Computed values

MACE-MPA-0 (machine-learned potential) gives the Ge_As defect (site 3 of 4) in As7GaIn6 (space group #1) (substitution level 1/14) a ΔE_sub of 0.78 eV. DFT-HSE06 predicts that Sn substituting for P (next to 4 In) in In7AlP2Sb6 (space group Pm) (1 in 4) (remark: doubtful: it includes the strain energy of another functional's geometry) has a ΔE_sub of 0.88 eV. vdW-DF predicts that the Ba_Sr defect (3-fold site) in AgSr2 (space group #12) (substitution level 1/24) (remark: doubtful: it includes the strain energy of another functional's geometry) has a ΔE_sub of 0.19 eV. DFT-r2SCAN gives the O_N defect (next to 3 V and 3 Zr) in N5Ti2VZr2 (space group #160) (substitution level 1/20) (remark: doubtful: it includes the strain energy of another functional's geometry) a ΔE_sub of -2.00 eV. DFT-r2SCAN gives the As_Bi defect in mullite-type Bi2Fe4O9 (substitution level 1/4) (remark: not the ground state) a ΔE_sub of 0.10 eV. r2SCAN+rVV10 gives Mg substituting for Al in Cu2InAlO4 (space group Imm2) (1 in 4) a ΔE_sub of 1.56 eV. DFT-PBEsol gives the C_N defect in Ca2LiNSe (space group #123) (substitution level 1/8) a ΔE_sub of 4.06 eV. DFT-PBEsol predicts that Au substituting for In in phi-AgIn2 (space group I4/mcm) (1 in 16) has a ΔE_sub of 0.16 eV. DFT-r2SCAN gives Mo substituting for Re (site 2 of 3) in Cs4Re6Se13 (space group C2/c) (1 in 12) a ΔE_sub of -0.16 eV. DFT-r2SCAN predicts that the Zr_V defect in NbO5V (space group #62) (substitution level 1/4) (remark: doubtful) has a ΔE_sub of 0.64 eV. optPBE-vdW gives Lu substituting for In in Pd3In (space group Pm-3m) (1 in 8) a ΔE_sub of -2.01 eV. DFT-HSE06 gives the Ti_In defect in AgCd2InS4 (space group #121) (substitution level 1/5) (remark: doubtful: it includes the strain energy of another functional's geometry) a ΔE_sub of -1.50 eV.